Calculated properties

monoclinic HfO2 (space group P21/c), Te_O, charge +1, spin 1/2, on the O site with 3 Hf at a mean 2.08 Å, about C1 symmetry, nucleus: Hf with 6 O at 2.02 to 2.26 Å and 1 Te at 2.93 Å, 2.93 Å from the atom with the most spin / DD-PBE0 on HSE06 geometries (remark: this charge is never the stable one) / Voronoi spin population of the atom 0.024 electrons
monoclinic O2Zr, Y_Zr–F_O pair, charge -1, spin 1/2, on the O site with 3 Zr at a mean 2.09 Å, about C1 symmetry, nucleus: Zr with 6 O at 2.09 to 2.30 Å and 1 F at 2.18 Å, with the most spin / HSE06 / Voronoi spin population of the atom 0.335 electrons / s contribution to the site's PAW-sphere spin magnetisation 0.022 electrons / integrated d spin density inside the atomic PAW sphere 0.250 electrons / f-electron spin density integrated over the atomic PAW sphere 0.001 electrons
4H-CSi, Ti_Si–N_C pair, 4H polytype, charge 0, spin 1/2, on the hexagonal site of C and the quasi-cubic site of Si, about Cs symmetry, nucleus: Si with 4 C at 1.85 to 1.91 Å, 3.22 Å from the atom with the most spin / PBEsol on HSE06 geometries / Voronoi spin population of the atom 0.013 electrons
C-type O3Y2, Hf_Y–Ca_Y pair, charge +1, spin 1/2, on the Y site with 6 O at a mean 2.28 Å and the Y site with 6 O at a mean 2.28 Å, about C1 symmetry, nucleus: Hf with 6 O at 2.06 to 2.21 Å, part of the defect, 5.6 Å from the atom with the most spin / DD-PBE0 on HSE06 geometries / Voronoi spin population of the atom 0.000 electrons
zinc-blende SiGe (space group F-43m), Nb on Si's site, an ordered alloy, charge 0, spin 1/2, about D2d symmetry, nucleus: Ge with 3 Si at 2.39 to 2.40 Å and 1 Nb at 2.54 Å, 2.54 Å from the atom with the most spin, mean of 4 alike / HSE06 / Voronoi spin population of the atom 0.004 electrons / s contribution to the site's PAW-sphere spin magnetisation -0.005 electrons / l = 1 component of the spin population in the atom's PAW sphere -0.018 electrons / integrated d spin density inside the atomic PAW sphere 0.007 electrons
α-Al2O3, V_Al–Ca_Al pair, charge -3, spin 1/2, about C1 symmetry, nucleus: Al with 6 O at 1.82 to 1.97 Å, 3.86 Å from the atom with the most spin / r2SCAN on HSE06 geometries / Voronoi spin population of the atom 0.011 electrons
c-Si, Sn_Si–Pt_Si pair, charge +1, spin 1/2, about Cs symmetry, nucleus: Si with 4 Si at 2.34 to 2.36 Å, 6.14 Å from the atom with the most spin, mean of 2 alike / HSE06 / Voronoi spin population of the atom 0.038 electrons / s contribution to the site's PAW-sphere spin magnetisation 0.002 electrons / l = 1 component of the spin population in the atom's PAW sphere 0.015 electrons / integrated d spin density inside the atomic PAW sphere 0.002 electrons
HfO4Zr (space group Pc), Ti_Hf–C_O pair, polar orthorhombic phase, Hf and Zr in alternate (001) planes, charge +1, spin 1/2, on the O site with 2 Hf and 1 Zr at a mean 2.11 Å, about C1 symmetry, nucleus: Hf with 6 O at 2.10 to 2.29 Å and 1 C at 2.29 Å, 2.29 Å from the atom with the most spin / PBEsol on HSE06 geometries (remark: this charge is never the stable one) / Voronoi spin population of the atom 0.060 electrons
Ge-I, V_Ge–N_Ge pair, at the measured lattice, charge -2, spin 1/2, about Cs symmetry, nucleus: Ge with 4 Ge at 2.45 to 2.47 Å, 4.32 Å from the atom with the most spin, mean of 2 alike / PBEsol on HSE06 geometries (remark: probably depends on the cell's size; sensitive to the k-mesh) / Voronoi spin population of the atom 0.015 electrons
tetragonal O3SrTi (space group I4/mcm), Mo_Ti, charge -1, spin 3/2, about C4h symmetry, nucleus: Mo with 6 O at 2.02 Å, part of the defect and with the most spin / DD-PBE0 on HSE06 geometries (remark: some of the distortion may be the host's own) / Voronoi spin population of the atom 1.761 electrons
HfSiO4 (space group I41/amd), La on Hf's site next to a vacancy of O, charge +2, spin 1/2, about C1 symmetry, nucleus: La with 7 O at 2.28 to 2.44 Å, part of the defect, 4.83 Å from the atom with the most spin / DD-PBE0 on HSE06 geometries (remark: the defect's images may have set the spin's place) / Voronoi spin population of the atom 0.004 electrons
alpha-quartz O2Si, Na_i–Al_Si pair, charge +1, spin 1/2, about C1 symmetry, nucleus: Si with 4 O at 1.60 to 1.62 Å, 3.57 Å from the atom with the most spin / HSE06 (remark: HSE06, which gave the structure, may spread the hole too far) / Voronoi spin population of the atom -0.001 electrons / s contribution to the site's PAW-sphere spin magnetisation -0.001 electrons / l = 1 component of the spin population in the atom's PAW sphere -0.002 electrons / integrated d spin density inside the atomic PAW sphere 0.001 electrons
wurtzite GaN, H_i–Mn_Ga pair, charge +1, spin 2, about Cs symmetry, nucleus: Mn with 4 N at 1.89 to 2.43 Å, 1 H at 1.94 Å and 2 Ga at 2.72 Å, part of the defect and with the most spin / HSE06 / Voronoi spin population of the atom 3.709 electrons / s contribution to the site's PAW-sphere spin magnetisation 0.052 electrons / l = 1 component of the spin population in the atom's PAW sphere 0.042 electrons / integrated d spin density inside the atomic PAW sphere 3.585 electrons
hexagonal La2O3 (space group P-3m1), O_i–Al_La pair, charge +1, spin 1/2, about C1 symmetry, nucleus: La with 7 O at 2.34 to 2.72 Å, 4.79 Å from the atom with the most spin / DD-PBE0 on HSE06 geometries / Voronoi spin population of the atom 0.004 electrons
wurtzite AlN (space group P63mc), Si on Al's site next to Ti on Al's site, charge +1, spin 1/2, about C1 symmetry, nucleus: Si with 4 N at 1.75 to 1.78 Å, part of the defect, 3.19 Å from the atom with the most spin / DD-PBE0 on HSE06 geometries / Voronoi spin population of the atom 0.007 electrons
C (space group Fd-3m), Pd_C, charge +1, spin 1/2, about C3v symmetry, nucleus: Pd with 12 C at 1.85 to 2.56 Å, part of the defect, 1.86 Å from the atom with the most spin / PBEsol on HSE06 geometries / Voronoi spin population of the atom 0.202 electrons